Formula  Symmetry  System  Functional  Remark  Result
VSe  P6_3/mmc  -  r²SCAN  -  mean linear thermal expansion coefficient at 300 K within the full quasi-harmonic approximation (r2SCAN) 11.6 10⁻⁶/K; percentage of the positive CTE contribution offset by negative-Grüneisen modes at 300 K (r2SCAN) 0.00 %
Mo5Ge3  I4/mcm  neutral molybdenum vacancy, in the molybdenum-rich limit  PBEsol  -  formation enthalpy 0.83 eV
HgAlI4  P-1  -  r2SCAN+rVV10  -  bulk modulus 12 GPa
Ca2In(102)  Pnma  -  r²SCAN  perhaps lowered by a distortion  surface formation energy 0.69 J/m^2